DFT results

[EAM (force field)] CuPd2Ta [P4/mmm]: shear modulus (Hill average) = 26.78 GPa, Young's modulus (Hill average) = 74.61 GPa, elastic constant C11 = 145.9 GPa, elastic constant C12 = 117.9 GPa, elastic constant C13 = 160.6 GPa, elastic constant C33 = 205.1 GPa
[DFT-PBEsol] Mg3BN3 [P63/mmc]: shear modulus (Hill average) = 36.80 GPa, Young's modulus (Hill average) = 98.92 GPa, elastic constant C11 = 158.5 GPa, elastic constant C12 = 89.74 GPa, elastic constant C13 = 57.10 GPa
[rev-vdW-DF2] F [P21/c]: shear modulus (Hill average) = 2.30 GPa, Young's modulus (Hill average) = 6.08 GPa, Poisson's ratio (Hill average) = 0.320
[SevenNet-l3i5 (machine-learned potential)] NbZrO4 [I-4m2]: shear modulus (Hill average) = 24.52 GPa, Young's modulus (Hill average) = 70.18 GPa, elastic constant C11 = 236.2 GPa, elastic constant C12 = 186.2 GPa, elastic constant C13 = 142.7 GPa, elastic constant C33 = 169.8 GPa
[PET-MAD-S 1.6 (machine-learned potential)] CuW2Ti [P4mm]: shear modulus (Hill average) = 86.09 GPa, Young's modulus (Hill average) = 223.5 GPa, elastic constant C11 = 286.6 GPa, elastic constant C12 = 145.4 GPa, elastic constant C13 = 131.6 GPa, elastic constant C33 = 272.0 GPa
[PET-OMat-S (machine-learned potential)] CuV3N [Pm-3m]: shear modulus (Hill average) = 55.17 GPa, Young's modulus (Hill average) = 152.3 GPa, elastic constant C11 = 356.2 GPa, elastic constant C12 = 138.9 GPa, elastic constant C44 = 33.77 GPa, Poisson's ratio (Hill average) = 0.380
[MACE-MPA-0 (machine-learned potential)] RuBaO3 [P2_1/m]: shear modulus (Hill average) = 43.07 GPa, Young's modulus (Hill average) = 113.9 GPa, Poisson's ratio (Hill average) = 0.322, longitudinal speed of sound in a polycrystal = 5.079 km/s, transverse speed of sound in a polycrystal = 2.603 km/s, elastic Debye temperature = 352.3 K
[DFT-r2SCAN] SrPb2Te3 [Immm]: shear modulus (Hill average) = 22.59 GPa, Young's modulus (Hill average) = 56.94 GPa, Poisson's ratio (Hill average) = 0.260, longitudinal speed of sound in a polycrystal = 3.200 km/s, transverse speed of sound in a polycrystal = 1.822 km/s